Computed values

When LiNi<sub>2</sub>P<sub>2</sub> (space group I4/mmm) is calculated with GGA-PBEsol (remark: without LO-TO splitting), the highest-frequency Γ mode without LO–TO splitting is 498 cm^-1. We ran GGA-PBEsol on Cl<sub>6</sub>MgTlY (space group P312) and found that its static dielectric constant is 9.0. When zinc-blende CdS (applied [110]–[001] shear of +4.5%) is calculated with r2SCAN0, the computed VBM–CBM gap is 2.93 eV. In the lab, unstrained CdS (cubic, F-43m) shows a band gap of 2.5 eV (direct). We ran MACE-MPA-0 (machine-learned potential) on Cu2STe (space group P-4m2) (remark: without LO-TO splitting) and found that its highest-frequency Γ mode without LO–TO splitting is 271 cm^-1. We ran r²SCAN on CaN<sub>2</sub>Zr (space group R-3m) and found that its cell parameter a is 3.314 Å, its unit-cell edge length c is 16.82 Å, its density is 4.961 g/cm3, its mean nearest-neighbor separation is 2.318 Å, its shortest bond length from Ca to its first coordination sphere is 2.495 Å and its distance from calcium to the furthest atom in its first coordination sphere is 2.495 Å. When B1 BaTe (biaxially strained by +3% in the (110) plane, cell otherwise fixed) is calculated with GGA-PBEsol, the wavenumber of the lowest-lying optical phonon at the Brillouin zone centre (negative if imaginary) is 75.64 cm^-1. We ran DFT-LDA on AsBa<sub>2</sub>LuO<sub>6</sub> (space group Fm-3m) and found that its computed VBM–CBM gap is 3.23 eV. When ScTe<sub>2</sub>Tl (space group R3m) is calculated with HISS, the computed VBM–CBM gap is 0.74 eV. We ran HSE on Cu2Ga2Se3S (space group C2) (remark: doubtful: two programs disagree under PBEsol) and found that its distance from sulfur to the furthest atom in its first coordination sphere is 2.318 Å. When RuTa<sub>4</sub>TiW<sub>4</sub> (space group P-1) is calculated with HSE, the N(E) within ~0.4 eV of E<sub>F</sub> is 0.534 states/eV per atom and the maximum zone-centre vibrational frequency of the computational cell is 282.7 cm^-1. When CoGa (space group P213) is calculated with r²SCAN, the computed VBM–CBM gap is 0.00 eV. We ran MN15 on Pb<sub>2</sub>S<sub>3</sub>Sn (space group Immm) and found that its computed VBM–CBM gap is 1.58 eV. When AlKO<sub>4</sub>Si (space group I-4) is calculated with r²SCAN, the wavenumber of the lowest-lying optical phonon at the Brillouin zone centre (negative if imaginary) is 77.76 cm^-1, the orientationally averaged electronic relative permittivity ε<sub>r</sub>,∞ is 2.260, the zero-frequency electronic refractive index (directional average) is 1.503 and the optical birefringence (extraordinary minus ordinary) is -0.003. When AlKO4Si (kaliophilite) is measured, the refractive index is 1.532 (at 589 nm, single tabulated index). When AlKO4Si (kalsilite, P63) is measured, the size of the birefringence is 0.005 (at 589 nm). We ran rVV10 on NbPd<sub>2</sub>Zn<sub>3</sub> (space group P4mm) (remark: doubtful: it includes the strain energy of another functional's geometry) and found that its E<sub>f</sub> is -0.27 eV atom⁻¹. We ran OFR2 on Co<sub>4</sub>FeMn (space group P6/mmm) (remark: doubtful) and found that its N(E) within ~0.2 eV of E<sub>F</sub> is 0.896 states/eV per atom, its spin polarization near the Fermi level is -43.12 % and its largest atomic spin magnetic moment is 3.202 μB. We ran PBEsol+DMFT on CoFeRe (space group P3m1) and found that its largest long-lived d-shell local moment in the paramagnetic state is 1.133 μB, its largest instantaneous d-shell moment m<sub>inst</sub> is 2.121 μB and its quasiparticle mass enhancement is 2.065. When ordered InAs<sub>0.8</sub>Sb<sub>0.2</sub> (space group R3m) ([11-20] axis strained uniaxially by -1.5%) is calculated with r2SCAN-L, the computed VBM–CBM gap is 0.00 eV. We ran SCAN on MoRuTiV (space group F-43m) (cell parameters taken from TiVMoCo) and found that its N(E) within ~0.2 eV of E<sub>F</sub> is 0.716 states/eV per atom and its average v<sub>F</sub> is 4.435 10⁵ m/s. When SiBiS3 (space group P-31m) is calculated with PET-OMAD-S+D3(BJ) (machine-learned potential), the E<sub>f</sub> is -0.61 eV atom⁻¹. When AlN<sub>2</sub>Nb<sub>4</sub>Ru (space group P-6m2) is calculated with r²SCAN, the mean atomic volume is 14.0 Å3/atom. We ran HSE06+D3(BJ) on alpha-O<sub>2</sub>Se (biaxially strained by -3% in the (001) plane, cell otherwise fixed) and found that its computed VBM–CBM gap is 5.12 eV. We ran r²SCAN on MgAu2ZnIn (space group P3m1) and found that its mean atomic volume is 19.5 Å3/atom. When Cd<sub>2</sub>MgSe<sub>4</sub>Zn (space group Cm) is calculated with MACE-MPA-0 (machine-learned potential), the B<sub>0</sub> is 44 GPa. When Al<sub>5</sub>InN<sub>6</sub> (space group P31m) is calculated with r²SCAN (remark: doubtful), the lattice thermal conductivity κ<sub>⊥</sub> (normal to c) at 300 K is 81.32 W m-1 K-1. When Cu<sub>2</sub>In<sub>4</sub>Ni (space group R-3m) is calculated with r²SCAN, the E<sub>f</sub> is -0.02 eV atom⁻¹. We ran HSE on GaIn<sub>4</sub>P<sub>2</sub>Sb<sub>3</sub> (space group R3m) and found that its mean atomic volume is 30.0 Å3/atom. We ran vdW-DF2 on PtW (space group Pmma) and found that its mean atomic volume is 16.7 Å3/atom. When ordered Ga<sub>0.25</sub>Al<sub>0.75</sub>N (space group C2/m) ((001) biaxial strain, ε = -0.5%) is calculated with GGA-PBEsol, the mean atomic volume is 8.5 Å3/atom. When Al<sub>2</sub>InN<sub>5</sub>Sc<sub>2</sub> (space group I4mm) is calculated with PET-OMAD-S (machine-learned potential), the B<sub>0</sub> is 203 GPa. We ran SOGGA11-X on zinc-blende MgSe (space group F-43m) (remark: doubtful: it includes the strain energy of another functional's geometry) and found that its relative energy E<sub>rel</sub> vs. the NiAs-type polymorph is -94.62 meV atom⁻¹. When GaN (space group R3m) (P = 7.5 GPa) is calculated with HSE, the computed lowest direct bandgap is 3.345 eV. In the lab, GaN (wurtzite, P63mc) at ambient pressure shows a band gap of 3.42 eV (300 K). When GeMgO<sub>3</sub> (space group R32) (cell parameters taken from MgSiO<sub>3</sub>) is calculated with G0W0+BSE, the n<sub>BSE</sub>(589 nm) is 1.823. In the lab, unstrained GeMgO3 (phase not stated) shows a refractive index of 1.759 (at 589 nm, greatest principal value).